Simulation summary

crystal & system & method & remark & infrared band strength per cell for out-of-plane polarisation [km/mol] \\
\hline
α-cristobalite SiO2(101) with 4.9 single silanols per nm² & band of the O-H stretch of weakly hydrogen-bonded OH bonded to Si (the lower in wavenumber of 2 such; 2 modes per cell) at the reacting site before the step O-HfCl3* + Me2NNH2 → O-HfCl2(NHNMe2)* + HCl (earlier: HfCl4 binds at O-H and loses Cl as HCl), 1.6 nm² cell & r2SCAN+rVV10 & not checked against measurements & 42 \\
pristine Si(100) in the p(2×2) asymmetric-dimer structure & band of the antisymmetric Si-C stretch of CH3 bonded to Si (mixed with the rock of CH3 bonded to Si; the higher in wavenumber of 2 such; one mode per cell) at the reacting site after the step SiMe3Cl → SiMe3* + Cl*, 1.2 nm² supercell & PBEsol & not checked against measurements; the product may have lower forms & 0.0 \\
β-Si$_3$N$_4$(0001) covered with NH$_2$ (6.0 nm⁻²) and NH (6.0 nm⁻²) & band of the N-H stretch of hydrogen-bonded NH2 bonded to Hf and Si (the lower in wavenumber of 2 such; one mode per cell) at the reacting site before the step N-H* + N-Hf(NH2)3* → (N)2Hf(NH2)2* + NH3 (earlier: HfCl4 binds at N-H and loses Cl as HCl, then NH3 replaces the grafted group's Cl with NH2, releasing HCl (three times)), 1.5 nm² supercell & PBEsol & not checked against measurements & 21 \\
amorphous InGaZnO$_4$ surface model (OH coverage = 6.9 nm⁻²) & band of the scissor of SiH2 bonded to two O (one mode per cell) at the reacting site after the step O-H* + O-SiH2(NHtBu)* → (O)2SiH2* + tBuNH2 (earlier: SiH2(NHtBu)2 binds at O-H and loses NHtBu as tBuNH2), 1.2 nm² supercell & rev-vdW-DF2 & not checked against measurements; one small patch, and a learned potential made the glass; the product may have lower forms & 44 \\